{"formula": "tetragonal TiMoN (110) surface", "sg": "I41md, #109", "case": "7.4 Å thick film", "xc": "MACE-MPA-0 (machine-learned potential)", "E_surf [J/m²]": 2.41}
{"formula": "cubic Pd (311) surface", "sg": "Fm-3m, #225", "case": "8.2 Å thick film", "xc": "CHGNet 0.3.0 (machine-learned potential)", "E_surf [J/m²]": 1.20, "lab value": "Pd (fcc, Fm-3m): mean surface energy 2.1 J/m²"}
{"formula": "CaCu8As4", "sg": "I4/m", "case": "(101) surface, 3.6 Å film", "xc": "r²SCAN", "E_surf [J/m²]": 0.92}
{"formula": "orthorhombic K3F2Br (100) surface", "sg": "Immm, #71", "case": "8.5 Å thick film", "xc": "r²SCAN+SOC", "remark": "doubtful: it includes the strain energy of another functional's geometry", "E_surf [J/m²]": 0.31}
{"formula": "rhombohedral NaYTl2Cl6 (11-20) surface", "sg": "R-3, #148", "case": "11.3 Å thick film", "xc": "SOGGA", "remark": "doubtful: it includes the strain energy of another functional's geometry", "E_surf [J/m²]": 0.25}
{"formula": "orthorhombic PtNiCu3 (010) surface", "sg": "Imm2, #44", "case": "3.5 Å thick film", "xc": "r²SCAN+rVV10", "E_surf [J/m²]": 2.18}
{"formula": "monoclinic BaZnIn (010) surface", "sg": "C2/m, #12", "case": "10.0 Å thick film", "xc": "LDA", "remark": "doubtful: it includes the strain energy of another functional's geometry", "E_surf [J/m²]": 0.88}
{"formula": "tetragonal Hf4TiN4 (001) surface", "sg": "I4/m, #87", "case": "4.5 Å thick film", "xc": "GGA-PBEsol", "E_surf [J/m²]": 1.80}
{"formula": "orthorhombic AgInTiS3 (010) surface", "sg": "Cmcm, #63", "case": "7.6 Å thick film", "xc": "mBEEF", "remark": "doubtful: it includes the strain energy of another functional's geometry", "E_surf [J/m²]": 0.42}
{"formula": "B4CO4", "sg": "I-4", "case": "(110) surface, 16.1 Å film", "xc": "GGA-PBEsol", "E_surf [J/m²]": 1.26}
{"formula": "CoPd2", "sg": "C2/m", "case": "(001) surface, 17.8 Å film", "xc": "MEAM (force field)", "E_surf [J/m²]": 1.67}
{"formula": "monoclinic Ga2Al3P5 (100) surface", "sg": "C2, #5", "case": "17.3 Å thick film", "xc": "PBEsol+D3(BJ)", "remark": "doubtful: it includes the strain energy of another functional's geometry", "E_surf [J/m²]": 1.86}
{"formula": "cubic Cs2RbGaF6 (110) surface", "sg": "Fm-3m, #225", "case": "12.9 Å thick film", "xc": "r²SCAN+rVV10+SOC", "remark": "doubtful: it includes the strain energy of another functional's geometry", "E_surf [J/m²]": 0.43}
{"formula": "tetragonal Ta2MoO6 (001) surface", "sg": "P42/mnm, #136", "case": "8.5 Å thick film", "xc": "vdW-DF-cx", "remark": "doubtful: it includes the strain energy of another functional's geometry", "E_surf [J/m²]": 2.43}
{"formula": "hexagonal Ag2PdSn (11-20) surface", "sg": "P-6m2, #187", "case": "9.0 Å thick film", "xc": "PET-OMAD-S (machine-learned potential)", "E_surf [J/m²]": 0.63}
{"formula": "monoclinic Sc5Co2 (001) surface", "sg": "C2/c, #15", "case": "12.6 Å thick film", "xc": "r²SCAN+rVV10", "remark": "doubtful: it includes the strain energy of another functional's geometry", "E_surf [J/m²]": 1.63}
{"formula": "hexagonal Sc3RhAl3Si2 (10-10) surface", "sg": "P-62m, #189", "case": "22.8 Å thick film", "xc": "vdW-DF3-opt2", "remark": "doubtful: it includes the strain energy of another functional's geometry", "E_surf [J/m²]": 1.69}
{"formula": "rhombohedral Pt3Te8 (0001) surface", "sg": "R-3, #148", "case": "10.8 Å thick film", "xc": "MACE-MPA-0 (machine-learned potential)", "E_surf [J/m²]": 0.36}
{"formula": "Ga5PAs2Sb2", "sg": "Cm", "case": "(010) surface, 4.1 Å film", "xc": "r²SCAN", "E_surf [J/m²]": 0.51}
{"formula": "rhombohedral Li3CuCl4 (11-20) surface", "sg": "R3m, #160", "case": "7.6 Å thick film", "xc": "r²SCAN+D3(BJ)", "E_surf [J/m²]": 0.34}
{"formula": "orthorhombic PbN3Br (010) surface", "sg": "Pnma, #62", "case": "6.3 Å thick film", "xc": "GGA-PBEsol", "E_surf [J/m²]": 0.23}
{"formula": "rhombohedral MgSc2Pd4Sn (11-20) surface", "sg": "R-3m, #166", "case": "6.8 Å thick film", "xc": "WC", "remark": "doubtful: it includes the strain energy of another functional's geometry", "E_surf [J/m²]": 1.41}
{"formula": "MgLaNi2As2", "sg": "P-3m1", "case": "(11-20) surface, 8.2 Å film", "xc": "r²SCAN+rVV10", "E_surf [J/m²]": 1.31}
{"formula": "Zr2InAl", "sg": "I-4m2", "case": "(100) surface, 10.4 Å film", "xc": "TM", "remark": "doubtful: it includes the strain energy of another functional's geometry", "E_surf [J/m²]": 1.91}